First-principles data

We ran r2SCAN meta-GGA on orthorhombic MnRh6Zn5 (Cmmm, no. 65) and found that its Fermi velocity (RMS average) is 3.53 10⁵ m/s, its plasma frequency for light polarized along a is 4.14 eV, its unscreened plasma frequency along b is 3.22 eV and its c-axis plasma energy ħω_p is 3.34 eV.
When a cubic Nb3Zn3N(100) slab (Fd-3m, no. 227) is calculated with r2SCAN+rVV10, the work function Φ is 3.46 eV.
When Sr3MgTa2O9 (P-3m1) is calculated with a search for hops corrected in HSE06 (with a learned potential, which alone relaxed some or all structures), the E_m(V_O) for 3D percolation (HSE06) is 1.57 eV.
When monoclinic PtIn31Te16Se32 (Cm, no. 8) is calculated with r2SCAN+rVV10 (remark: the magnetic order is undecided), the net magnetization is 0.01 μB per atom.